Calculations on tricarbonyl(trimethylenemethane)ruthenium adsorbed on a full inhibitor layer of acetic acid (bound by AcOH + OH* → C2H3O2* + H2O; 0.7 per nm²) on methylated amorphous SiO2 with 2.8 Si-CH3/nm² and 1.4 OH/nm² (model of SiOCH) (surface cell area 1.45 nm², p = 10 Pa) with transition-state theory on optB88-vdW//r²SCAN+rVV10 (remark: not checked against measurements; one patch of a glass that a learned potential made; the slab may have a lower form; with estimated vibrations) yield a log10 of the equilibrium site occupancy (fraction of sites) by the intact molecule at 250 °C, neglecting reactions of -8.0.